Task: estimate the PBEsol+DMFT result for Al4Ru5Mn (P4/mmm).
Answer: calculated band-gap energy 0.00 eV

Q: What does PBEsol+D3(BJ) give for orthorhombic zinc germanium dinitride?
A: The electron effective mass is 0.18 m₀.

Q: What does r²SCAN give for InCu3PbS4 (Ama2)?
A: The hole eff. mass (directional harmonic avg.) is 0.666 m₀ and the median energy of optical excitations is 4.121 eV.

Q: What does GGA-PBEsol give for Ru2MgCa2 (Immm) (remark: without LO-TO splitting)?
A: The highest Γ-point phonon frequency is 332 cm-1.

Q: What does GGA-PBEsol give for Sr3GeH2 (Cmcm) (remark: doubtful: the gap is so narrow that the bands may be inverted)?
A: The hole eff. mass (directional harmonic avg.) is 0.843 m₀.

Task: estimate the GGA-PBEsol result for Cu4Ni3Ru (Cmm2) (shear strain of +2.25% between the [010] and [100] directions).
Answer: mean nearest-neighbour distance 2.460 angstrom, distance from ruthenium to the closest atom in its first coordination shell 2.434 angstrom and maximum first-shell Ru–neighbour separation r_max 2.605 angstrom

Task: estimate the PET-OMat-S (machine-learned potential) result for Ni4Pd3Mn (I4/mmm).
Answer: C44 103.8 GPa, ν_H 0.303, longitudinal sound speed in the polycrystalline material 5.090 km/s, v_t (polycrystal) 2.705 km/s and Debye characteristic temperature from elastic data 383.8 K

Task: estimate the WC result for SnPt2U (P63/mmc) ((0001) biaxial strain, ε = +0.8%).
Answer: density of states N(E) averaged over approximately E_F ± 0.2 eV 1.600 states/eV per atom, spin polarization P close to the Fermi level 44.50 % and highest spin moment of any atom 1.224 μB

Task: estimate the GGA-PBEsol result for RbGeO (I4/mmm) (under an applied pressure of 1 GPa).
Answer: average volume per atom 24.5 Å³ per atom

Q: What does WC give for iron digermanide (P4/mmm) (antiferromagnetic order between adjacent (100) planes)?
A: The net spin moment is 0.00 μ_B/atom.

Q: What does LDA give for ordered Zn0.5Hg0.5S0.25Se0.75 (P3m1)?
A: The average volume per atom is 23.8 Å³ per atom.

Q: What does rVV10 give for C42F28 (P-1)?
A: The Voigt–Reuss–Hill shear modulus is 3.71 GPa, the E_Hill is 10.13 GPa and the ν_H is 0.366.